First-principles data

formula	symmetry	system	theory	remark	result
isolated H⁰–He⁰ atom pair	-	lowest electronic state found, classical scattering by the repulsive part of the potential, by centre-of-mass energy	scalar-relativistic PBE0	not checked against measurements	momentum transfer cross-section σmt at a collision energy of 100 eV 0.119 Å²; momentum transfer cross-section σmt at a collision energy of 300 eV 0.0329 Å²
wurtzite AlN alloyed with Sc at 27.1% of the cation sites	-	(0001) film at -1% biaxial strain, one quasi-random Al35Sc13N48 cell, single domain	LDA	not checked against measurements	d33,eff of a clamped film along the film normal 8.50 pm/V
V_O + F near the interface of a-HfO2 on a-In3GaZn2O8	-	0.5 Å into the amorphous In3GaZn2O8 from interface 1	r2SCAN	one site in one model; not checked against measurements	E_bind (> 0 if bound) relative to interstitial F 5.4 Å into amorphous In3GaZn2O8, EF at CBM (a-In3GaZn2O8) 2.50 eV
monoclinic HfO2	-	sulfur-nitrogen pair (S_O–N_O), charge +1, on the O site with 3 Hf at 2.04 to 2.14 Å, atom: N with 1 S at 1.72 Å and 3 Hf at 2.11 to 2.22 Å, part of the defect	r2SCAN	-	ground-state Bader charge of N -1.38 e
gas-phase dissociative ionization e⁻ + GaMe3(PH3) → GaMe3 + PH3⁺ + 2 e⁻	-	-	B2GP-PLYP-D3(BJ)//ωB97X-D3(BJ)	not checked against measurements	0 K thermochemical threshold energy 10.03 eV
TaSi2	P6222	Ni migration by the vacancy mechanism, on Si's site, paired with a vacancy of Si	optB86b-vdW on r2SCAN geometries	not checked against measurements	impurity–vacancy binding energy (positive if attractive) -0.14 eV
isolated Al⁰–Y⁰ atom pair	-	lowest electronic state found, classical scattering by the repulsive part of the potential, Y striking Al at rest, by laboratory energy	scalar-relativistic r2SCAN	not checked against measurements	Sn at 430 eV 597 eV Å²; Sn at 1289 eV 996 eV Å²; Sn at 4295 eV 1580 eV Å²; Sn at 12885 eV 2210 eV Å²
elementary step *SiHN(C(CH3)(NCH(CH3)2))(CH(CH3)2) → *SiN(C(CH3)(NCH(CH3)2))(CH(CH3)2) + *H on δ-Ni2Si(100) (Ni-terminated, axes b < a < c)	-	-	harmonic transition-state theory on rev-vdW-DF2	this method missed its lab check on barriers; the surface itself rearranges	base-10 logarithm of the forward reaction rate constant in s⁻¹ at 200 °C 13.0; base-10 logarithm of the forward reaction rate constant in s⁻¹ at 300 °C 13.1; base-10 logarithm of the forward reaction rate constant in s⁻¹ at 400 °C 13.1; log10 of the reverse rate constant in s⁻¹ at 300 °C, per site at unit coverages 11.2
Si(111), with one H on each top Si atom	-	etch step (*Si)3SiH + HCl(g) → (*Si)2SiHCl + *SiH (HCl breaking the Si-Si back bond), 1.15 nm² cell	ωB97M-V//r2SCAN+rVV10	r2SCAN+rVV10 missed its lab check on barriers	energy barrier from the adsorbed state 1.91 eV; ETS relative to the separated reactants 1.79 eV; reverse barrier 1.88 eV; largest cumulative energy rise between any state and a later one on the reaction pathway 1.91 eV
clean (110) surface of tungsten	-	C atom (bonded to H, 2 C and Hf; one of 5 alike) of intact adsorbed HfCp(NMe2)3, coverage 0.88 per nm²	PBEsol ΔSCF on r2SCAN+rVV10 geometries	not checked against measurements; the hole is probably overscreened in this small cell; a charge-transfer final state, so the main line may lie higher	core-level C 1s binding-energy shift (relative to C bonded to H, 2 C and Hf in gaseous HfCp(NMe2)3, after adding the adsorbate-free surface's work function) 0.12 eV
gas-phase reaction Si(CH3)3(NHSi(CH3)3) + HOSiH2OSiH2OH → Si(CH3)3(OSiH2OSiH2OH) + Si(CH3)3(NH2)	-	path: proton relay through the neighboring OH; second reactant: a molecular model of a pair of neighbouring silanols; surface modeled: silica	ωB97X-D3(BJ)	-	activation entropy ΔS‡ at 298 K and 1 bar for the singlet pathway from isolated reactants -238.1 J/(mol K); ΔZPE‡ (singlet, relative to separated reactants) 11.4 kJ mol⁻¹
(110) face of bare molybdenum	-	ordered monolayer of the alkyne C12H5F17 (R-C≡CH → RCC* + ½ H2, R = 1H,1H,2H,2H-perfluorodecyl), 2.86 molecules per nm², 1 per cell	r2SCAN+rVV10 on rev-vdW-DF2 geometries	this kind of calculation missed its lab check; such changes were mostly too negative	work function shift ΔΦ on coating 0.41 eV
a Ga vacancy near the interface of pseudomorphic Al0.5Ga0.5N on GaN(0001)	-	6.0 Å into the Al0.5Ga0.5N from interface 2, the N face, (000-1), of GaN against Al0.5Ga0.5N, at a site bonded to 4 N	r2SCAN	one site in one model; one charge is only metastable; the defect moves or rebonds away from this site; the same calculation in HSE06 missed its lab check	+3/0 CTL relative to the GaN VBM -0.27 eV
one zinc atom on an unsupported 1H-phase MoSe2 monolayer with one selenium vacancy on the upper side	-	-	r2SCAN+rVV10	this method missed its lab check	maximum binding energy over all sites, relative to the free atom (positive = bound) 1.34 eV; transition-state energy for penetration relative to the free atom 2.52 eV; most favorable site energy measured from bulk zinc 0.35 eV; relative energy of the pass-through transition state (zero: Zn atom in its bulk) 4.21 eV; energy of the lowest-energy site referenced to the adatom on the pristine sheet -1.14 eV; energy at the through-sheet saddle point with respect to an adatom on the defect-free sheet 2.72 eV
gas-phase ion-pair formation e⁻ + AlMe(OH2) → Al(OH2)⁺ + CH3⁻ + e⁻	-	-	CCSD(T)//ωB97X-D3(BJ)	not checked against measurements	0 K thermochemical threshold energy 8.04 eV
gas-phase reaction cyclo[CH(SiI3)CHCHCHCH] → cyclo[C(SiI2)CHCHCHCH] + HI	-	-	r2SCAN+rVV10//PBE0-D3(BJ)	the same calculation in ωB97M-V missed its lab check on main-group barriers; the saddle lies below the separated products	activation enthalpy of an individual reaction step at 298 K 243.4 kJ mol⁻¹
gas-phase reaction Si(CH3)3(OCH(CH2N(CH3)2)(CH3)) → Si(CH3)3(OCH(CH2NCH3)(CH3)) + CH3	-	-	RPBE//PBE0-D3(BJ)	not checked against measurements	reaction enthalpy at 298 K 264.9 kJ mol⁻¹
self-trapped holes (a peroxide at charge +2) in amorphous InGaZnO4 (cooled at 3 K/ps)	-	charge +2, as a peroxide ion, with O bonded to Zn at 1.95 Å, In at 2.14 Å, and O bonded to Ga at 1.98 Å, In at 2.54 Å	r2SCAN	a learned potential made the glass; the holes would rather be in the valence band	internuclear separation of the bonded O–O pair 1.488 Å; ω_max of the defect (harmonic, host fixed) 863 cm^-1; Bader charge averaged over those O atoms -0.70 e
interstitial C at the metastable form of the coincidence interface of C54 TiSi2(001) with N-terminated TiN(111)	-	one solute atom per 1.38 nm², matched at 7:19 surface cells, rotated by 4.2°, TiN strained by -3.1% and -3.6%, with a the shortest axis and c the longest	RPBE	the same calculation in r2SCAN missed its lab check; an idealized interface, with no sites tried inside the TiN; the clean interface may be only metastable; the fracture surfaces are metastable; the host has moments that may be an artifact; the conductor would break within itself first	Rice-Wang embrittlement energy per solute atom, signed negative for embrittlers and positive for cohesion enhancers, solute ending up on the TiSi2 fracture surface -0.17 eV
diamond-cubic Ge	-	gallium at a substitutional site, charge -1, no free-carrier scattering, 1e20 defects/cm³	PBEsol (partly with r2SCAN force constants) + T-matrix and Boltzmann transport	the same calculation in r2SCAN missed its lab check on dopants that give free carriers; the host's gap nearly or wholly closes in this functional	phonon thermal conductivity degradation (T = 300 K) 6.0 %; increase in thermal resistivity at 300 K 1.3 m K/kW
NbRh3	P6_3/mmc	(11-20) top surface, current along [0001], single crystal with fully diffuse surfaces	r2SCAN + a Boltzmann size-effect model	not checked against measurements; its bulk resistivity comes from a calculation that missed its lab check	295 K resistivity of a square nanowire, 5 nm × 5 nm cross-section 19.0 μΩ cm; 295 K resistivity of a square nanowire, 10 nm × 10 nm cross-section 15.0 μΩ cm; 295 K resistivity of a square nanowire, 20 nm × 20 nm cross-section 12.8 μΩ cm
Cu	Fm-3m	-	r2SCAN	not checked against measurements	SF, summed over both spins 46.5 Å⁻²; average Fermi velocity 11.5 ×10⁵ m/s; DOS at EF 0.285 states/(eV atom)
regular Si-N bond near the interface of nitrided SiO2 on Si(001)	-	1.5 Å into the amorphous SiO2 from interface 1, total charge 0, reaction: Si-N + H2 → Si-H + H-N	HISS	one path at one site in one model; may include a change elsewhere in the stack; not checked against measurements	ETS − E(site⁰) − E(H2, gas) 2.54 eV; energy of the reaction-path end point relative to the neutral site and H2 at infinite separation 0.40 eV
Pd_W point defect in suspended monolayer 2H-WSe2	-	-	HSE06	-	thermodynamically stable charge state with the Fermi level at mid-gap 0.00 e; stable charge state, max. 1 e; stable charge state, min. -1 e